First-principles data

Compound & Space group & Case & Functional & Density of states within about 0.4 eV of the Fermi level [states/eV per atom] \\
\hline
trigonal Nb1 S8 Ta2 W1 & #156 & point defect V(Nb)⁰, 48-site supercell & LDA & 0.474 \\
hexagonal Hf5 Sb3 Zn1 & #193 & point defect V(Hf)⁰ (7-fold site), 36-site supercell & r2SCAN & 0.464 \\
tetragonal Au1 Ca2 Pd3 Si4 & #115 & point defect Pd(Ca)⁰, 30-site supercell & r2SCAN & 0.419 \\
trigonal Pt3 S1 Se4 Te1 & #143 & - & HSE06 & 0.125 \\
hexagonal Al3 Ga2 Pt1 Sc3 & #189 & point defect Zr(Sc), on 1 of 9 sublattice sites & r2SCAN & 0.283 \\
Sc4Rh7Ge6 & Im-3m & Mg substituting for Sc, 1 in 8 & r2SCAN+D3(BJ)+SOC & 0.391 \\
cubic Pt1 Rh1 Si1 & #216 & point defect Zn(Pt), on 1 of 8 sublattice sites & PBEsol & 0.270 \\
BaCa3Ir & R-3m & Cs substituting for Ba, 1 in 7 & HSE06 & 0.606 \\
Pt3Cu4 & R3 & - & HSEsol & 0.431 \\
tetragonal ordered W₀.₅Mo₂.₅Al & #115 & point defect V(W)⁰, 32-site supercell & r2SCAN & 0.517 \\
Ba8RhPt3 & R-3m & neutral Ba interstitial, 24-atom cell & PBEsol & 0.731 \\
B2 CoAl & - & - & PBEsol & 0.508 \\
tetragonal B2 P1 V5 & #140 & point defect v(P)⁰, 32-site supercell & HSE06 & 0.326 \\
tetragonal Cu2 Mg1 Rh1 & #123 & point defect Hᵢ⁰, 32-site supercell & PBEsol & 0.470 \\
orthorhombic Cr1 Ni5 Rh2 & #55 & point defect Rh(Ni)⁰ (site 1 of 3), 32-site supercell & r2SCAN & 1.386 \\
tetragonal Al1 Mg3 Pd4 & #139 & point defect V(Pd)⁰, 32-site supercell & optB86b-vdW & 0.386 \\